Computed values

r²SCAN+rVV10 predicts that GeZr2S3Se3 in P3m1 (-1.5% biaxial strain in the (10-10) plane) has a cell length c of 17.70 Å, a theoretical density of 4.806 g/cm^3, an average nearest-neighbor distance ⟨dNN⟩ of 2.554 Å, a minimum first-shell distance around Se of 2.552 Å, a maximum distance from Se to its first-shell neighbors of 2.685 Å and an out-of-plane strain normal to (10-10) of 0.545 %.

r2SCAN gives Mg2Y3Sc in P4/mmm (uniaxially strained by -3% along [100]) a cell length c of 12.58 Å, a theoretical density of 3.553 g/cm^3, an average nearest-neighbor distance ⟨dNN⟩ of 3.321 Å, a minimum first-shell distance around Y of 3.307 Å, a maximum distance from Y to its first-shell neighbors of 4.310 Å and a mean transverse normal strain of 1.182 %.

r2SCAN predicts that KSr2O6I in R-3 (under biaxial strain of -0.75% in the (11-20) plane) has a cell length c of 14.03 Å, a theoretical density of 4.749 g/cm^3, an average nearest-neighbor distance ⟨dNN⟩ of 2.069 Å, a minimum first-shell distance around K of 2.531 Å, a maximum distance from K to its first-shell neighbors of 2.574 Å and an out-of-plane strain normal to (11-20) of 0.617 %.

r2SCAN gives AcHgO6I in P312 (+2% biaxial strain in the (10-10) plane) a cell length c of 5.224 Å, a theoretical density of 7.514 g/cm^3, an average nearest-neighbor distance ⟨dNN⟩ of 2.011 Å, a minimum first-shell distance around Ac of 2.522 Å, a maximum distance from Ac to its first-shell neighbors of 2.588 Å and an out-of-plane strain normal to (10-10) of -2.222 %.

r2SCAN gives Na2Li2CaP2 in R-3m (-2.4% uniaxial strain along [1-100]) a cell length c of 24.70 Å, a theoretical density of 1.997 g/cm^3, an average nearest-neighbor distance ⟨dNN⟩ of 2.675 Å, a minimum first-shell distance around P of 2.474 Å, a maximum distance from P to its first-shell neighbors of 2.527 Å and a mean transverse normal strain of 0.551 %.

r2SCAN gives TaPt8 in I4/mmm (uniaxially strained by -1.6% along [100]) a cell length c of 3.962 Å, a theoretical density of 20.95 g/cm^3, an average nearest-neighbor distance ⟨dNN⟩ of 2.723 Å, a minimum first-shell distance around Pt of 2.695 Å, a maximum distance from Pt to its first-shell neighbors of 2.887 Å and a mean transverse normal strain of 0.566 %.

r2SCAN predicts that Hf3N4 in R-3m (remark: doubtful: two programs disagree under PBEsol) has a cell length c of 25.14 Å.

r²SCAN+rVV10 gives MnNi2O6 in P-31m (remark: doubtful) a cell length c of 4.393 Å.

r2SCAN gives 6H-SiC in P6_3mc (under biaxial strain of +0.5% in the (10-10) plane) a cell length c of 15.18 Å, a theoretical density of 3.195 g/cm^3, an average nearest-neighbor distance ⟨dNN⟩ of 1.887 Å, a minimum first-shell distance around Si of 1.886 Å, a maximum distance from Si to its first-shell neighbors of 1.902 Å and an out-of-plane strain normal to (10-10) of -0.150 %. Measurements on unstrained SiC (6H, P63mc) find a density of 3.217 g/cm³ (X-ray). Measurements on unstrained SiC (α, hexagonal, P63mc) find a = 3.073, c = 15.08 Å.

r2SCAN predicts that ordered Ga0.25Al0.75N in R-3m (uniaxially strained by -0.75% along [1-100]) has a cell length c of 28.33 Å, a theoretical density of 5.064 g/cm^3, an average nearest-neighbor distance ⟨dNN⟩ of 2.020 Å, a minimum first-shell distance around Al of 2.009 Å, a maximum distance from Al to its first-shell neighbors of 2.035 Å and a mean transverse normal strain of 0.130 %.

r2SCAN predicts that SrPdP in I4_1md (uniaxially strained by -1% along [100]) has a cell length c of 14.47 Å, a theoretical density of 5.769 g/cm^3, an average nearest-neighbor distance ⟨dNN⟩ of 2.676 Å, a minimum first-shell distance around Sr of 3.187 Å, a maximum distance from Sr to its first-shell neighbors of 3.232 Å and a mean transverse normal strain of 0.275 %.

r2SCAN predicts that GaBP2 in P-4m2 (uniaxially strained by +1.6% along [100]) has a cell length c of 5.120 Å, a theoretical density of 3.741 g/cm^3, an average nearest-neighbor distance ⟨dNN⟩ of 2.118 Å, a minimum first-shell distance around P of 2.052 Å, a maximum distance from P to its first-shell neighbors of 2.301 Å and a mean transverse normal strain of -0.269 %.

r2SCAN gives Cu2GaBTe4 in I-4 (uniaxially strained by +0.5% along [100]) a cell length c of 11.42 Å, a theoretical density of 6.091 g/cm^3, an average nearest-neighbor distance ⟨dNN⟩ of 2.416 Å, a minimum first-shell distance around Ga of 2.632 Å, a maximum distance from Ga to its first-shell neighbors of 2.632 Å and a mean transverse normal strain of -0.166 %.

PBEsol gives WO3 in P-42_1m (under biaxial strain of -0.75% in the (001) plane) (remark: doubtful: the cell's symmetry or starting geometry may have kept it from a lower structure) a cell length c of 3.932 Å, a theoretical density of 6.928 g/cm^3, an average nearest-neighbor distance ⟨dNN⟩ of 1.825 Å, a minimum first-shell distance around W of 1.755 Å, a maximum distance from W to its first-shell neighbors of 2.178 Å and an out-of-plane strain normal to (001) of 1.476 %. In experiments on unstrained WO3 (P21/c), the density is 7.16 g/cm³ (crystalline, approximate).

r2SCAN predicts that α-V2O5 in Pmmn (uniaxially strained by +4.5% along [010]) (remark: doubtful) has a cell length c of 4.229 Å and a minimum first-shell distance around V of 1.577 Å. Experimentally, V2O5 (Pmmn) has a = 11.51, c = 4.37 Å (single crystal, on the paper's own axes).

r2SCAN predicts that Ga2S2Te in I4_1md (uniaxially strained by +1.5% along [100]) has a cell length c of 10.19 Å, a theoretical density of 4.180 g/cm^3, an average nearest-neighbor distance ⟨dNN⟩ of 2.352 Å, a minimum first-shell distance around Te of 2.561 Å, a maximum distance from Te to its first-shell neighbors of 2.573 Å and a mean transverse normal strain of -0.271 %.